Simulation summary

With r2SCAN, we obtain for an O atom (bonded to 1 In and 2 Ga; 3.27 Å from the defect) at interstitial H (charge -1; as a hydroxyl; nearest metals Ga at 2.4 Å, Zn at 2.5 Å, In at 3.1 Å, Ga at 3.4 Å and Zn at 3.6 Å) in low-density non-crystalline InGaZnO4 (mass density 5.53 g/cm³) (remark: such values missed their lab check; a learned potential made the glass; metals trap two of the electrons, and in HSE06 such forms are almost never as stable as charge +1; includes a lasting rearrangement of the glass) a nuclear quadrupole coupling constant C_Q of ¹⁷O of 5.51 MHz and a quadrupolar asymmetry parameter ηQ of 0.20.